First-principles data

GeSSe in P3m1, trigonal
functional: PBE+D3(BJ)
formation energy per atom: -0.23 eV atom⁻¹

SrLa2P2Cl2 in Cc
functional: DFT-PBEsol
formation energy per atom: -1.79 eV atom⁻¹

TaNbRu2Co2 in Imm2
functional: DFT-PBEsol
formation energy per atom: -0.14 eV atom⁻¹

NbZrC2 in P3m1
functional: WC
remark: doubtful: it includes the strain energy of another functional's geometry
formation energy per atom: -0.26 eV atom⁻¹